Computed values

DD-PBE0 on HSE06 geometries run on zinc oxide ZnO, magnesium–silver complex (Mg_Zn–Ag_Zn), charge +1, spin 1, about C1 symmetry, nucleus: Zn with 4 O at 1.95 to 2.03 Å, 3.31 Å from the atom with the most spin (remark: the isotropic part lacks core polarization) finished: ⁶⁷Zn Fermi contact parameter a = -5.13 MHz, b(⁶⁷Zn) (hyperfine convention A∥ = a + 2b) = -0.50 MHz